Simulation summary

Formula & System & Theory & Remark & ΔE$_{seg}$ (reference: most stable solute site in bulk Rh, negative = segregation favored) [eV] \\
\hline
B diffusion along the Σ11 (113)[1-10] symmetric tilt grain boundary in fcc Rh & - & RPBE & the same calculation in r2SCAN missed its lab check & -0.75 \\
C diffusing along the Rh(111)/TiN(111) CSL interface (N termination) & 16:13 coincidence cell, rotation angle 13.9°, TiN strained by -0.4% and -0.4% & GGA-PBEsol & the same calculation in r2SCAN missed its lab check; an idealized interface & -0.10 \\
C diffusion along the coincidence interface of Rh(111) with β-Si3N4(0001) & 25:3 coincidence cell, rotation angle 30°, Si$_3$N$_4$ strained by 2% and 2% & RPBE & the same calculation in r2SCAN missed its lab check; an idealized interface & -0.86 \\